Computed values

Formula & System & Theory & Remark & ⁷¹Ga quadrupolar coupling constant C_Q [MHz] & Asymmetry parameter η of the electric field gradient tensor \\
\hline
non-crystalline In–Ga–Zn oxide with [In]:[Ga]:[Zn] = 1:2:1 & Ga atom (bonded to 4 O at 1.82 to 1.85 Å) (the higher in coupling of 2 such), pristine structure from quench run 6 & r²SCAN & such values missed their lab check; a learned potential made the glass & 18.5 & 0.68 \\